Calculated properties

We ran SevenNet-l3i5 (machine-learned potential) on Ni2STe (P-6m2) and found that its formation energy from the elements is -0.16 eV atom⁻¹. We ran r2SCAN on Zr4Ir7Co (C2/m) (remark: doubtful: it includes the strain energy of another functional's geometry) and found that its formation energy from the elements is -0.69 eV atom⁻¹. When MgCaOS (Cm) is calculated with PBEsol, the formation energy from the elements is -2.20 eV atom⁻¹. When Hf2LaNaO6 (I-42m) is calculated with PBE (remark: doubtful: it includes the strain energy of another functional's geometry), the formation energy from the elements is -3.30 eV atom⁻¹. We ran r²SCAN+rVV10 on SiCO4 (Cmmm) and found that its formation energy from the elements is -1.05 eV atom⁻¹. When SnSi3Ge4 (P-43m) is calculated with r²SCAN+rVV10, the formation energy from the elements is 0.06 eV atom⁻¹. When LiK3Cs2O2Te (P-4m2) is calculated with MACE-MPA-0 (machine-learned potential), the formation energy from the elements is -1.17 eV atom⁻¹. We ran r²SCAN+D3(BJ) on Re2S2SeTe (P3m1) and found that its formation energy from the elements is -0.17 eV atom⁻¹. We ran MACE-MPA-0 (machine-learned potential) on TiRh2Al (P4/mmm) and found that its formation energy from the elements is -0.94 eV atom⁻¹. When delafossite AlAuO2 (R-3m) (started as C2/m) is calculated with PBEsol, the formation energy from the elements is -1.98 eV atom⁻¹. We ran PET-MAD-S 1.6 (machine-learned potential) on ScAuSe2 (I41/amd) and found that its formation energy from the elements is -1.06 eV atom⁻¹. When RuCrCN (P63mc) is calculated with MACE-MPA-0 (machine-learned potential), the formation energy from the elements is 0.03 eV atom⁻¹. We ran r2SCAN on alpha-gallium oxide (R-3c) (remark: doubtful: it includes the strain energy of another functional's geometry) and found that its formation energy from the elements is -2.07 eV atom⁻¹. As measured, Ga2O3 (C2/m) has a formation enthalpy of -1105 kJ/mol. We ran LDA on Ti2PbSrO6 (P4/mmm) (remark: doubtful: it includes the strain energy of another functional's geometry) and found that its formation energy from the elements is -3.06 eV atom⁻¹. When PbSi2C3 (P3m1) is calculated with r²SCAN+D3(BJ), the formation energy from the elements is 0.47 eV atom⁻¹. We ran SCAN on La3YAl4O12 (Im-3m) (remark: doubtful: it includes the strain energy of another functional's geometry) and found that its formation energy from the elements is -3.70 eV atom⁻¹.